{"formula": "In2Ga2SeTe3", "sg": "Fmm2", "xc": "PBE", "enthalpy of formation [eV/atom]": -0.25}
{"formula": "Ga2AlP2Sb", "sg": "P3m1", "xc": "RPBE", "enthalpy of formation [eV/atom]": -0.32}